First-principles data

1. Al3InMg2Y3La3 (Imm2): PBEsol density of states within about 0.4 eV of the Fermi energy 0.670 states/eV per atom, shear modulus (VRH average) 33.54 GPa, Hill Young's modulus E_H 83.29 GPa, ω_max(Γ) of the simulation cell 229.8 cm⁻¹, formation energy referenced to the F-43m phases of LaYInAl and LaYMgAl -2.794 meV per atom, Poisson's ratio ν_H in the Hill approximation 0.242
2. ZrTaAg (P4/nmm): SOGGA11 density of states within about 0.4 eV of the Fermi energy 0.870 states/eV per atom
3. VNb3Ta2AsP5 (Cm): PBEsol density of states within about 0.4 eV of the Fermi energy 0.284 states/eV per atom, formation energy referenced to the Cm phases of Ta2Nb4AsP5 and Ta2V4AsP5 15.45 meV per atom
4. ordered Sr0.5Ca0.5YAu2Zn2 (C2/m), +2.4% biaxial strain in (001), no Poisson relaxation: vdW-DF-cx (remark: doubtful: the average over energy may be far from the value at the Fermi level itself, and can even change the other way) density of states within about 0.4 eV of the Fermi energy 0.625 states/eV per atom
5. L10 PdMn, uniaxially strained by -2.25% along [110]: HSE06 density of states within about 0.4 eV of the Fermi energy 0.336 states/eV per atom, ω_max(Γ) of the simulation cell 209.6 cm⁻¹, largest local magnetic moment (spin contribution) 4.509 μB, strain energy 3.906 meV per atom, uniaxial stress (+ tensile, − compressive) -3.676 GPa; vs lab value: unstrained PdMn (CuAuI type, P4/mmm): ordered moment = 4.4 μB (for Mn, 298 K, neutron diffraction)
6. ordered FeCo2Al0.5Ga0.5C (I4/mmm): mBEEF density of states within about 0.4 eV of the Fermi energy 0.521 states/eV per atom, spin polarization near the Fermi level -25.75 %, largest local magnetic moment (spin contribution) 2.152 μB
7. IrC2 (Immm): PBEsol density of states within about 0.4 eV of the Fermi energy 0.349 states/eV per atom, ω_max(Γ) of the simulation cell 1495 cm⁻¹
8. Ni3Ti (Fmmm): HSE06 density of states within about 0.4 eV of the Fermi energy 0.450 states/eV per atom
9. Pb3Lu6O2 (I4/mmm): HSE06 density of states within about 0.4 eV of the Fermi energy 0.399 states/eV per atom
10. ordered Pt4CuZn0.5Hg0.5 (I4/mmm): vdW-DF2 density of states within about 0.4 eV of the Fermi energy 1.079 states/eV per atom
11. PtPd2Fe (P4/mmm): PBEsol density of states within about 0.4 eV of the Fermi energy 1.049 states/eV per atom, spin polarization near the Fermi level -44.80 %, ω_max(Γ) of the simulation cell 256.2 cm⁻¹, largest local magnetic moment (spin contribution) 3.285 μB, formation energy referenced to the Pm-3m phases of FePt3 and FePd3 -8.819 meV per atom
12. In7N3As3Sb (Imm2), -2.4% uniaxial strain along [001], other dimensions held: r2SCAN density of states within about 0.4 eV of the Fermi energy 0.114 states/eV per atom, strain energy 3.854 meV per atom, uniaxial stress (+ tensile, − compressive) -2.237 GPa